Computed values

At the r²SCAN+rVV10 level, amorphous Si0.45C0.55:H (20 at.% H, mass density 2.317 g cm⁻³) (remark: a learned potential made the glass) shows a Cahill-Pohl minimum thermal conductivity at 300 K of 1.6 W m⁻¹ K⁻¹, a Cahill–Pohl κ_min in the high-temperature limit of 2.3 W m⁻¹ K⁻¹, a vL of 9.29 km/s and a shear wave speed of 5.88 km/s.